Compound & System & Theory & Remark & Result \\
\hline
CNH adsorbed on Si-terminated ZrSi2(021) (axes c < a < b) & - & r2SCAN+rVV10//rev-vdW-DF2 & the same calculation in rev-vdW-DF2 missed its lab check & formation energy (against CH4(g), NH3(g) and H2(g)) 2.04 eV \\
TiN(111)/o-Hf$_{0.5}$Zr$_{0.5}$O$_2$/TiN(111) capacitor with 5.6 excess O atoms/nm² & N atom (bonded to 5 Ti at 1.98 to 2.29 Å; 1.9 Å from the defect's centre; 0.7 Å into the electrode from the electrode's outer plane that the polarization points towards) at interstitial H (2.6 Å into the electrode from the electrode's outer plane that the polarization points towards) in a stack & PBEsol ΔSCF on r2SCAN geometries & atoms' shifts narrowly missed their lab check; one small model of the interface; the oxide has a head-to-head domain wall & core-level N 1s binding energy (from the Fermi level, calibrated to one measured line) 397.44 eV; core-level N 1s binding-energy shift (relative to the mean line inside the electrode without the defect) 0.20 eV; initial-state part of the N 1s shift (relative to the mean line inside the electrode without the defect) 0.27 eV; final-state (screening) part of the N 1s shift (relative to the mean line inside the electrode without the defect) -0.07 eV \\
H-transfer step from adsorbed Mo(OH)F$_4$ to the Mo(110) surface, Mo(OH)F$_4$* → MoOF$_4$* + H* & - & RPBE//rev-vdW-DF2 & - & activation barrier from the adsorbed reactant 0.78 eV \\
dissociation of adsorbed cyclo[CH(SiCl)CHCHCHCH] into adsorbed Cp and adsorbed SiCl on Si-terminated C54-TiSi$_2$(111) & - & RPBE//rev-vdW-DF2 & - & activation barrier from the adsorbed reactant 0.68 eV \\